Simulation summary

## monoclinic Ga<sub>2</sub>(NH<sub>2</sub>)F<sub>5</sub> (C2, monoclinic)
r2SCAN results
self-trapped hole (STH) binding energy: 1.33 eV
hole polaron level depth (ε<sub>pol</sub> − E<sub>VBM</sub>): 3.67 eV

## K9BaO(CN2)4F (P2)
r2SCAN results
self-trapped hole (STH) binding energy: 0.77 eV
hole polaron level depth (ε<sub>pol</sub> − E<sub>VBM</sub>): 1.78 eV

## double perovskite Sr2AlTaO6 (Fm-3m)
r2SCAN results
self-trapped hole (STH) binding energy: 0.25 eV
hole polaron level depth (ε<sub>pol</sub> − E<sub>VBM</sub>): 1.13 eV

## tetragonal Be<sub>3</sub>Hf<sub>2</sub>O<sub>7</sub> (P-42<sub>1</sub>m, tetragonal)
r2SCAN results
self-trapped hole (STH) binding energy: 0.88 eV
hole polaron level depth (ε<sub>pol</sub> − E<sub>VBM</sub>): 3.26 eV

## K2HfO3 (Pnma)
r2SCAN results
self-trapped hole (STH) binding energy: 0.69 eV
hole polaron level depth (ε<sub>pol</sub> − E<sub>VBM</sub>): 2.18 eV
depth of the self-trapped hole level on O: 2.18 eV